Calculated properties

crystal; symmetry; theory; volume [Å³/atom]
tetragonal Ac5OsS4 (actinium osmium sulfide); I4/m, no. 87; DFT-r2SCAN; 30